Calculated properties

When TlRbLi$_2$TeSe (P4mm, tetragonal) (superlattice with a 1 + 1 repeat) is calculated with MACE-MPA-0 (machine-learned potential), the energy of formation is -0.95 eV/atom.
We ran PBEsol on SrNiCuSi (P6$_3$mc, hexagonal) and found that its energy of formation is -0.42 eV/atom.
When Ag$_2$AuIn (P3m1, trigonal) is calculated with PBEsol, the energy of formation is -0.01 eV/atom.
When TaAs (Pnma) is calculated with rSCAN (remark: doubtful: it includes the strain energy of another functional's geometry), the energy of formation is -0.59 eV/atom.
When A15 Cr$_3$Pt is calculated with HSE06 (remark: doubtful: it includes the strain energy of another functional's geometry), the energy of formation is 0.94 eV/atom.
We ran WC on Ag2BiSb (Pmma) (1 + 1 superlattice) (remark: doubtful: it includes the strain energy of another functional's geometry) and found that its energy of formation is 0.08 eV/atom.
When MgSc$_2$O (R$\bar{3}$m, rhombohedral) is calculated with HSE06, the energy of formation is -1.51 eV/atom.
When Sc$_6$In$_2$CN (P4/mmm, tetragonal) (superlattice with a 1 + 1 repeat) is calculated with MACE-MPA-0 (machine-learned potential), the energy of formation is -0.92 eV/atom.
When InVO$_4$ (I4$_1$/a, tetragonal) is calculated with PBEsol, the energy of formation is -2.01 eV/atom.
When Fe$_3$CoPdPt (P2/m, monoclinic) (superlattice with a 2 + 2 repeat) is calculated with PBEsol, the energy of formation is -0.05 eV/atom.
When SrSe$_2$Te (P$\bar{4}$2$_1$m, tetragonal) is calculated with WC (remark: doubtful: it includes the strain energy of another functional's geometry), the energy of formation is -1.00 eV/atom.
When LaGaSe2 (Pmn21) is calculated with TPSS, the energy of formation is -1.46 eV/atom.